First-principles data

With r2SCAN+rVV10, we obtain for cubic CSe2 (Pa-3, #205) (at 2 GPa) an electron effective mass m* of 1.43 m_e.